Computed values

Task: estimate the HSE06 ΔSCF on r2SCAN+rVV10 geometries result for a surface Si atom (bonded to 3 Si, and to I of the adsorbate; 0.3 Å below the adsorbate-free surface's top heavy atom; one of 4 alike) beside reacted SiI4 (split into I2Si (on Si) and 2 × I (on Si)) on clean Si(100)-p(2×2) surface with asymmetric dimers (θ = 0.85 nm⁻²) (remark: its lab check passed, but had no case like this; other products may be lower).
Answer: core-level Si 2p3/2 binding energy (from the vacuum level of the adsorbate-free surface, calibrated to one measured line) 104.95 eV and core-level Si 2p3/2 binding-energy shift (relative to the substrate's own line) 0.66 eV

Task: estimate the ωB97M-V/SMD//B3LYP-D4 with no outer waters result for [Hf(NH3)(OH)4(H2O)](aq) (distorted Oh, singlet) → [Hf(NH3)(OH)4](aq) (TBP, singlet) (any H2O consumed or released counted as liquid water) (remark: not checked against measurements).
Answer: standard Gibbs energy change at 25 °C 12.1 kJ/mol

Task: estimate the r2SCAN+rVV10 result for a coherent epitaxial Ir film on Co(0001) (2-layer film).
Answer: work function 5.60 eV, shortest distance from the first layer to substrate Co 2.59 Å, Bader charge per atom of the first layer -0.13 e, magnitude of the top layer's Hirshfeld spin moment per atom 0.12 μB and top layer's d-band centre relative to the Fermi level -2.95 eV

Task: estimate the r2SCAN+rVV10//rev-vdW-DF2 result for SiBrCl adsorbate on Mo3Si(110), Si-terminated (remark: the same calculation in rev-vdW-DF2 missed its lab check).
Answer: formation energy (against HCl(g), SiH4(g), HBr(g) and H2(g)) -2.70 eV